When IrCu7 (space group P4/mmm) is calculated with PBEsol, the lattice constant a is 3.630 Å, the lattice constant c is 7.191 Å, the density is 11.17 g/cm³, the mean distance to the nearest neighbour is 2.533 Å, the shortest distance from Ir to its first shell of neighbours is 2.567 Å and the longest distance from Ir to its first shell of neighbours is 2.587 Å.
When InGa2AlSb4 (space group Pmm2) (-2.25% biaxial strain in the (100) plane) is calculated with PBEsol, the lattice constant a is 4.475 Å, the lattice constant b is 4.309 Å, the lattice constant c is 12.16 Å, the density is 5.442 g/cm³, the mean distance to the nearest neighbour is 2.647 Å and the shortest distance from Sb to its first shell of neighbours is 2.624 Å.
When Hf2NbTi3C6 (space group C2/m) (-2.4% biaxial strain in the (001) plane) is calculated with r2SCAN, the lattice constant a is 16.02 Å, the lattice constant b is 3.085 Å, the lattice constant c is 5.498 Å, the density is 8.592 g/cm³, the mean distance to the nearest neighbour is 2.166 Å and the shortest distance from Ti to its first shell of neighbours is 2.141 Å.
We ran PBE+D3(BJ) on Mo3VS8 (space group Pmm2) (+1% biaxial strain in the (010) plane) and found that its lattice constant a is 3.179 Å, its lattice constant b is 11.82 Å, its lattice constant c is 5.515 Å, its density is 4.768 g/cm³, its mean distance to the nearest neighbour is 2.381 Å and its shortest distance from V to its first shell of neighbours is 2.346 Å.
When Zn2SnSiO6 (space group R3) is calculated with PBE, the lattice constant a is 5.135 Å, the lattice constant c is 13.95 Å, the density is 5.841 g/cm³, the mean distance to the nearest neighbour is 1.892 Å, the shortest distance from Si to its first shell of neighbours is 1.795 Å and the longest distance from Si to its first shell of neighbours is 1.875 Å.
We ran PBE on Ti2HgN2 (space group P4mm) and found that its lattice constant a is 3.908 Å, its density is 6.317 g/cm³ and its mean distance to the nearest neighbour is 2.098 Å.
When Fe7NiB4 (space group Amm2) is calculated with PBE, the lattice constant a is 4.227 Å, the lattice constant b is 7.124 Å, the lattice constant c is 7.160 Å, the density is 7.591 g/cm³, the mean distance to the nearest neighbour is 2.119 Å and the shortest distance from Fe to its first shell of neighbours is 2.140 Å.
When In2AlN3 (space group Cmc21) (at 10 GPa) is calculated with PBE, the lattice constant a is 3.330 Å, the lattice constant b is 17.58 Å, the lattice constant c is 5.397 Å, the density is 6.279 g/cm³, the mean distance to the nearest neighbour is 2.000 Å and the shortest distance from In to its first shell of neighbours is 2.103 Å.
When ScAlN2 (space group P4/mmm) is calculated with PBE, the lattice constant a is 3.058 Å, the lattice constant c is 4.344 Å, the density is 4.087 g/cm³ and the mean distance to the nearest neighbour is 2.162 Å.
We ran PBEsol on Hf5CN4 (space group R-3m) (+1% uniaxial strain along [0001]) and found that its lattice constant a is 3.188 Å, its lattice constant c is 39.40 Å, its density is 13.80 g/cm³, its mean distance to the nearest neighbour is 2.251 Å, its shortest distance from C to its first shell of neighbours is 2.257 Å and its longest distance from C to its first shell of neighbours is 2.257 Å.
When a sheet of ScGeSbTe4 is calculated with PBEsol, the lattice constant a is 4.143 Å, the mean distance to the nearest neighbour is 2.902 Å and the height between the outermost atoms is 10.50 Å.
When In5P3As2 (space group Cm) (-1.5% uniaxial strain along [001]) is calculated with r2SCAN, the lattice constant a is 14.02 Å, the lattice constant b is 4.250 Å, the lattice constant c is 10.21 Å, the density is 5.100 g/cm³, the mean distance to the nearest neighbour is 2.564 Å and the shortest distance from As to its first shell of neighbours is 2.618 Å.